First-principles data

DFT (r2SCAN) gives Ga8SbAs7 in F-43m, No. 216 a mean phonon frequency ⟨ω⟩ for Ga atoms of 173 cm^-1, a mean phonon frequency ⟨ω⟩ for Sb atoms of 145 cm^-1 and a mean phonon frequency ⟨ω⟩ for As atoms of 183 cm^-1.
r2SCAN+rVV10 predicts that BaMgTe2 in Pnma, No. 62 has a mean phonon frequency ⟨ω⟩ for Ba atoms of 79 cm^-1, a mean phonon frequency ⟨ω⟩ for Mg atoms of 183 cm^-1 and a mean phonon frequency ⟨ω⟩ for Te atoms of 88 cm^-1.
r2SCAN+U gives MnP4O11 in P21/c, No. 14 a mean phonon frequency ⟨ω⟩ for Mn atoms of 192 cm^-1, a mean phonon frequency ⟨ω⟩ for P atoms of 636 cm^-1 and a mean phonon frequency ⟨ω⟩ for O atoms of 528 cm^-1.
DFT (r2SCAN) predicts that scheelite-type SrMoO4 has a mean phonon frequency ⟨ω⟩ for Sr atoms of 135 cm^-1, a mean phonon frequency ⟨ω⟩ for Mo atoms of 289 cm^-1 and a mean phonon frequency ⟨ω⟩ for O atoms of 433 cm^-1.
r2SCAN+rVV10 predicts that Sc2Te3 in Fddd, No. 70 has a mean phonon frequency ⟨ω⟩ for Sc atoms of 181 cm^-1 and a mean phonon frequency ⟨ω⟩ for Te atoms of 102 cm^-1.
DFT (r2SCAN) predicts that KF in Pm-3m, No. 221 has a mean phonon frequency ⟨ω⟩ for K atoms of 139 cm^-1 and a mean phonon frequency ⟨ω⟩ for F atoms of 190 cm^-1.
r2SCAN+rVV10 gives Cu2HgGeTe2Se2 in C2 a mean phonon frequency of 129 cm^-1, a Debye temperature from the first moment of the phonon density of states of 247 K, a largest gap in the vibrational density of states (VDOS) of 18 cm^-1, a vibrational zero-point energy of 23.9 meV per atom and a cv at 298 K of 0.236 J/g·K.
DFT (r2SCAN) predicts that orthorhombic antiperovskite Ca3SiO in Pnma, No. 62 has a mean phonon frequency ⟨ω⟩ for Ca atoms of 184 cm^-1, a mean phonon frequency ⟨ω⟩ for Si atoms of 197 cm^-1 and a mean phonon frequency ⟨ω⟩ for O atoms of 354 cm^-1.
r2SCAN+rVV10 predicts that TaSb3S8 in R-3m, No. 166 has a mean phonon frequency ⟨ω⟩ for Ta atoms of 105 cm^-1, a mean phonon frequency ⟨ω⟩ for Sb atoms of 117 cm^-1 and a mean phonon frequency ⟨ω⟩ for S atoms of 221 cm^-1.
DFT (r2SCAN) predicts that Mg2CdO3 in P-3m1, No. 164 has a mean phonon frequency ⟨ω⟩ for Mg atoms of 320 cm^-1, a mean phonon frequency ⟨ω⟩ for Cd atoms of 143 cm^-1 and a mean phonon frequency ⟨ω⟩ for O atoms of 401 cm^-1.
DFT (r2SCAN) gives Er2SiO5 in P21/c, No. 14 a mean phonon frequency ⟨ω⟩ for Er atoms of 139 cm^-1, a mean phonon frequency ⟨ω⟩ for Si atoms of 596 cm^-1 and a mean phonon frequency ⟨ω⟩ for O atoms of 476 cm^-1.
r2SCAN+rVV10 predicts that Sn5O6 in P21/c has a mean phonon frequency ⟨ω⟩ for Sn atoms of 153 cm^-1 and a mean phonon frequency ⟨ω⟩ for O atoms of 419 cm^-1.
r2SCAN+rVV10 gives Tl2HgSnSe4 in I-42m a mean phonon frequency ⟨ω⟩ for Tl atoms of 40 cm^-1, a mean phonon frequency ⟨ω⟩ for Hg atoms of 57 cm^-1, a mean phonon frequency ⟨ω⟩ for Sn atoms of 140 cm^-1 and a mean phonon frequency ⟨ω⟩ for Se atoms of 123 cm^-1.
DFT (r2SCAN) predicts that Ba3SrF8 in I4/mmm, No. 139 has a mean phonon frequency ⟨ω⟩ for Ba atoms of 111 cm^-1, a mean phonon frequency ⟨ω⟩ for Sr atoms of 136 cm^-1 and a mean phonon frequency ⟨ω⟩ for F atoms of 225 cm^-1.
DFT (r2SCAN) gives Hf4AlC3 in P63/mmc, No. 194 a mean phonon frequency ⟨ω⟩ for Hf atoms of 155 cm^-1, a mean phonon frequency ⟨ω⟩ for Al atoms of 205 cm^-1 and a mean phonon frequency ⟨ω⟩ for C atoms of 577 cm^-1.
DFT (r2SCAN) gives GaF3 in R-3c, No. 167 a mean phonon frequency ⟨ω⟩ for Ga atoms of 261 cm^-1 and a mean phonon frequency ⟨ω⟩ for F atoms of 334 cm^-1.